According to CAM-B3LYP, triclinic CdAuF$_{5}$ in P$\bar{1}$, triclinic (-1.5% biaxial strain in the (001) plane) has a computed bandgap of 7.52 eV.
At the DFT-HSE06 level, monoclinic KInAs in C2/m, monoclinic shows a computed bandgap of 0.91 eV.
At the PBEsol+DMFT level, triclinic CoIrSb$_{2}$O$_{8}$ in P$\bar{1}$, triclinic (+0.75% biaxial strain in the (010) plane) shows a computed bandgap of 0.00 eV.
At the PBEsol+D3(BJ) level, monoclinic Cd$_{2}$Al$_{2}$SiGeO$_{8}$F$_{2}$ in C2, monoclinic (-1.6% uniaxial strain along [010]) shows a computed bandgap of 2.61 eV.
According to DFT-r2SCAN, HfTi2NiSi4 in Pm has a computed bandgap of 0.00 eV.
According to r²SCAN+rVV10, orthorhombic Ti$_{2}$BiSb$_{3}$ in Fmm2, orthorhombic (+1% biaxial strain in the (001) plane) has a computed bandgap of 0.00 eV.
According to DFT-HSE06, K5AgO2Se in P4/mmm (+1% uniaxial strain along [001]) has a computed bandgap of 2.76 eV.
According to DFT-HSE06, trigonal GeSb$_{4}$STe$_{6}$ in P$\bar{3}$m1, trigonal has a computed bandgap of 0.48 eV.
At the r²SCAN-L level, ilmenite-type CuVO3 in R-3 (+4.5% uniaxial strain along [0001], other dimensions held) shows a computed bandgap of 0.69 eV.
At the DFT-HSE06 level, Zr4Ni5Ag3Sn4 in P-43m (on the lattice of Zr4Ag3Pd5Sn4) shows a computed bandgap of 0.00 eV.
According to AM05, Mg3PN3 in P63/mmc (at 3 GPa) has a computed bandgap of 0.00 eV.
At the DFT-HSE06 level, Zr2Ti2Fe2As3 in Ima2 shows a computed bandgap of 0.00 eV.
At the DFT-HSE06 level, monoclinic PdPt$_{2}$Ni$_{4}$ in C2/m, monoclinic shows a computed bandgap of 0.00 eV.
At the DFT-PBEsol level, tetragonal FeRu$_{5}$Si$_{4}$ in P4/mmm, tetragonal (remark: not the ground state) shows a computed bandgap of 0.00 eV.
At the DFT-PBEsol level, trigonal Ru$_{2}$Pt in P$\bar{3}$m1, trigonal (at 20 GPa) shows a computed bandgap of 0.00 eV.
At the HSEsol level, orthorhombic beryllium silicon nitride (+1.5% biaxial strain in the (001) plane, other dimensions held) shows a computed bandgap of 6.41 eV.
According to PBEsol+D3, BiAsOS2 in P4/nmm (on the lattice of BiSbOS2) has a computed bandgap of 0.69 eV.
At the DSH level, Li3AgI4 in Pc shows a computed bandgap of 5.58 eV.
At the PBEsol+DMFT level, tetragonal WFe$_{3}$Si$_{2}$ in P4/mmm, tetragonal (at 3 GPa) shows a computed bandgap of 0.00 eV.
According to MVS, SrCaS2O8 in R-3 (-1.6% uniaxial strain along [0001]) has a computed bandgap of 7.46 eV.
At the DFT-HSE06 level, Ba2Cu2Cr2TeS5 in Pm shows a computed bandgap of 1.31 eV.
At the DFT-PBEsol level, orthorhombic Ti$_{3}$Rh$_{6}$In$_{2}$Sn in Immm, orthorhombic shows a computed bandgap of 0.00 eV.
According to rVV10, triclinic C$_{6}$H$_{14}$N$_{4}$O$_{4}$Te$_{2}$ in P$\bar{1}$, triclinic (at 0.5 GPa) has a computed bandgap of 1.40 eV.
According to HSE06+D3, CO2 in Pnma has a computed bandgap of 8.37 eV.
At the revTPSS level, In4GaP3As2 in Imm2 shows a computed bandgap of 0.31 eV.
According to GFN1-xTB (tight binding), 27H-silicon carbide (+1% biaxial strain in the (0001) plane, other dimensions held) has a computed bandgap of 2.24 eV. In experiments on unstrained SiC (4H, P63mc), the band gap is 3.26 eV (indirect).
According to DFT-HSE06, triclinic Sn$_{4}$SiCGe$_{4}$ in P1, triclinic has a computed bandgap of 0.43 eV.
According to HSE06+D3(BJ), N2S3O2 in C2/c has a computed bandgap of 2.19 eV.
According to DFT-r2SCAN, trigonal Fe$_{9}$Al$_{2}$Ga in P$\bar{3}$m1, trigonal has a computed bandgap of 0.00 eV.
At the DFT-HSE06 level, monoclinic Na$_{6}$AsPS$_{8}$ in Pm, monoclinic (+2% uniaxial strain along [001]) shows a computed bandgap of 3.41 eV.
At the HSE12 level, rock-salt CaO in Fm-3m (-3.6% biaxial strain in the (110) plane) shows a computed bandgap of 5.64 eV. Measurements on unstrained CaO (rocksalt, Fm-3m) find a band gap of 6.9 eV.
According to DFT-HSE06, trigonal Ba$_{3}$Y$_{2}$MoO$_{9}$ in P$\bar{3}$m1, trigonal has a computed bandgap of 3.29 eV.